{"formula": "Ca2InGaN2(100) surface", "sg": "P4mm", "case": "terminated by a half-occupied layer of CaGaN over CaInN", "xc": "DFT-r2SCAN", "surface energy [J/m2]": 0.90}
{"formula": "Ba4CaB3N6(100) surface", "sg": "Im-3m", "case": "terminated by a half-occupied layer of Ba over N", "xc": "DFT-r2SCAN", "surface energy [J/m2]": 0.37}